Computed values

- Li2CdSiSe3Te (Cm): PET-OMat-S (machine-learned potential) modulus of rigidity (Hill average) 14.94 GPa, E_Hill 38.82 GPa, Voigt-Reuss-Hill Poisson ratio ν_VRH 0.299, aggregate compressional wave velocity VP 3.550 km/s, vt (polycrystal) 1.901 km/s, elastic Debye temperature θD 213.2 K
- B3Al2N3P2 (R3m): r²SCAN+SOC formation energy per atom -0.44 eV per atom
- LiMgPtAs (F-43m): hybrid DFT (HSE06) bulk elastic modulus 101 GPa
- Li2Lu2STe3 (C2): DFT-PBEsol (remark: doubtful) hole effective mass (harmonic mean over directions) 1.637 m_e
- Cd4Zn2SeS3Te2 (C2): revPBE0 (remark: without LO-TO splitting) highest-frequency Γ mode without LO–TO splitting 278 1/cm
- Zr2AuCu (Pmm2): HSE12s+SOC calculated band gap 0.00 eV
- lanthanum indium oxide (P6_3/mmc): B1WC calculated band gap 3.51 eV
- ScAlNAs (R3m): DFT (r2SCAN) min. optical phonon freq. at Γ (imag. as negative) 32.76 1/cm
- W2STe3 (P-3m1): rVV10 modulus of rigidity (Hill average) 29.94 GPa, E_Hill 73.40 GPa, elastic stiffness coefficient c11 142.8 GPa, elastic stiffness coefficient c12 28.47 GPa, elastic stiffness coefficient c13 13.90 GPa, elastic stiffness coefficient c33 52.85 GPa
- SiSbSe3 (R-3): HSE06+D3(BJ) formation energy per atom -0.36 eV per atom
- WAuNi2 (I-4m2): hybrid DFT (HSE06) min. optical phonon freq. at Γ (imag. as negative) 121.2 1/cm
- Y6Hg2AlIn3 (I4mm): PET-MAD-S 1.6 (machine-learned potential) formation energy per atom -0.59 eV per atom